In2ThSe3 in C2/m / r²SCAN+rVV10 / density 6.31 g/cm³ / energy above competing phases 111 meV/atom / cohesive energy 4.42 eV/atom
Ca3TeSe2 in P63/mmc / r²SCAN+rVV10 / density 4.04 g/cm³ / energy above competing phases 26 meV/atom / cohesive energy 4.60 eV/atom